Simulation summary

Calculations on aqueous [Ti(NH2O)(OH)3(H2O)] (roughly octahedral, singlet, ligand bound by 1 O on N and 1 amine N; ligand, in any protonation state: hydroxylamine) with ωB97M-V/SMD//B3LYP-D4 with no outer waters yield an intrinsic atomic orbital (IAO) charge of the Ti atom of 1.45 e, a sum of IAO partial charges over the atoms of the NH₂O ligand of -0.27 e, a mean q_IAO per OH ligand of -0.42 e, a total IAO partial charge of the H₂O ligand of 0.08 e and an IAO partial charge of the most positively charged hydrogen atom of 0.420 e.
With ωB97M-V/SMD//B3LYP-D4 with no outer waters, we obtain for [TiO(C₂H₃O₂)(H₂O)₄]⁺(aq) (distorted pentagonal bipyramidal, singlet, ligand bound by 2 carboxyl O; ligand, in any protonation state: acetate) an intrinsic atomic orbital (IAO) charge of the Ti atom of 1.41 e, an intrinsic atomic orbital charge on the acetate ligand of -0.49 e, an average intrinsic atomic orbital (IAO) charge per coordinated water molecule of 0.17 e, an IAO-derived charge on the oxo (=O) ligand of -0.61 e and an IAO partial charge of the most positively charged hydrogen atom of 0.445 e.
With ωB97M-V/SMD//B3LYP-D4 with no outer waters, we obtain for [Ti(NH₃)(OH)₄](aq) (trigonal bipyramidal, spin multiplicity 1) an intrinsic atomic orbital (IAO) charge of the Ti atom of 1.51 e, an intrinsic atomic orbital charge on the ammonia ligand of 0.20 e, a mean q_IAO per OH ligand of -0.43 e and an IAO partial charge of the most positively charged hydrogen atom of 0.407 e.
Calculations on aqueous [TiO(C7H3NO4)(H2O)3] (pentagonal bipyramidal, singlet, ligand bound by 2 carboxyl O and 1 ring N; ligand, in any protonation state: dipicolinate) with ωB97M-V/SMD//B3LYP-D4 with no outer waters yield an intrinsic atomic orbital (IAO) charge of the Ti atom of 1.36 e, an intrinsic atomic orbital charge on the dipicolinate ligand of -1.16 e, an IAO-derived charge on the oxo (=O) ligand of -0.64 e, an average intrinsic atomic orbital (IAO) charge per coordinated water molecule of 0.15 e and an IAO partial charge of the most positively charged hydrogen atom of 0.437 e.
Calculations on [TiF₄(H₂O)₂](aq) (octahedral, spin multiplicity 1) with ωB97M-V/SMD//B3LYP-D4 with no outer waters yield an intrinsic atomic orbital (IAO) charge of the Ti atom of 1.67 e, a mean IAO charge of the coordinated fluorine atoms of -0.51 e, an average intrinsic atomic orbital (IAO) charge per coordinated water molecule of 0.18 e and an IAO partial charge of the most positively charged hydrogen atom of 0.441 e.